{"formula": "α-cristobalite SiO2 (101) with silanol number α_OH = 4.9 nm⁻² (single silanols)", "case": "surface O atom (bonded to H and Si, and to W of the adsorbate; donating an H bond to O; 0.1 Å below the adsorbate-free surface's top heavy atom) beside the adsorbed product of the step O-WCl3(OH)* + H2O → O-WCl2(OH)2* + HCl (earlier: WCl5 binds at O-H and loses Cl as HCl, then H2O replaces the grafted group's Cl with OH, releasing HCl), surface coverage 0.61 nm⁻²", "xc": "PBEsol ΔSCF on r2SCAN+rVV10 geometries", "remark": "its lab check passed, but had no case like this; the product may have lower forms", "BE(O 1s) relative to E_vac of the surface prior to adsorption (single-line experimental calibration) [eV]": 539.39, "XPS chemical shift of O 1s from the substrate component [eV]": 1.44}